DFT results

According to DFT (PBEsol), orthorhombic Ga₃NAs₂(100) surface in No. 44 (5.6-Å-thick slab) has an average nearest-neighbour interatomic distance of 2.095 angstrom, a z_max − z_min of the slab's atomic positions of 4.447 angstrom and a shortest interatomic contact of 1.862 angstrom.

According to DFT (PBE), tetragonal SnTiO₄(110) surface in No. 109 (9.5-Å-thick slab) has an average nearest-neighbour interatomic distance of 1.918 angstrom, a z_max − z_min of the slab's atomic positions of 9.175 angstrom and a shortest interatomic contact of 1.816 angstrom.

According to PBE+D3(BJ), a two-dimensional structure of monoclinic ordered Hf₀.₇₅Zr₀.₂₅S₂ in No. 12 (2-layer-thick film) has an average nearest-neighbour interatomic distance of 2.544 angstrom, a height difference Δz between the highest and lowest atoms of 8.700 angstrom and an average interlayer distance d of 5.780 angstrom.

According to PBE+D3(BJ), a two-dimensional structure of monoclinic TiSn₂Se₆ in No. 12 (2-layer-thick film) has an average nearest-neighbour interatomic distance of 2.632 angstrom, a height difference Δz between the highest and lowest atoms of 9.361 angstrom and an average interlayer distance d of 5.983 angstrom.